compound, space group, system, method, result
LiZrIrPb, "F-43m, #216", -, DD-PBE0, calculated smallest direct gap 1.937 eV
B4N2PAs, "R3m, #160", +2.4% uniaxial strain along [11-20], DFT-HSE06, "calculated smallest direct gap 1.313 eV; energy relative to the unstrained cell 5.276 meV/atom; uniaxial stress, positive in tension 7.627 GPa"
Rb2PbSb2, "Ibam, #72", -, DFT-HSE06, calculated smallest direct gap 0.897 eV
ScInAl2O6, "P-3m1, #164", at 8 GPa, LAK, calculated smallest direct gap 4.450 eV